DFT results

amorphous InGaZnO$_4$, O atom (bonded to 1 In and 2 Ga; 2.70 Å from the defect) at interstitial H (charge -1; as a hydroxyl; nearest metals Ga at 2.5 Å, Ga at 2.5 Å, Ga at 2.8 Å, Ga at 2.9 Å and In at 3.0 Å) by HSE06 on r2SCAN geometries (remark: such values missed their lab check; a learned potential made the glass; metals trap two of the electrons, and in HSE06 such forms are almost never as stable as charge +1; includes a lasting rearrangement of the glass) -> quadrupole coupling C_Q of ¹⁷O 3.88 MHz